r2SCAN+rVV10 predicts that an inhibitor layer of butylamine (bound by BuNH2 → C4H11N*) on amorphous Si3N4 with 4.3 NH2 and 4.3 NH per nm² (1.16 nm² cell, 0.9 molecules per nm²) (remark: one patch of a glass that a learned potential made; sensitive to the site; the slab has a lower form) has a mean d_N-Si at the adsorbate-surface interface of 1.91 angstrom, a mean Bader charge summed over the atoms of a molecule's largest adsorbed fragment of 0.02 e and an inhibitor-induced change in the dipole moment of the cell, relative to the uninhibited surface, positive if its positive end points away from the surface of 0.20 e Å.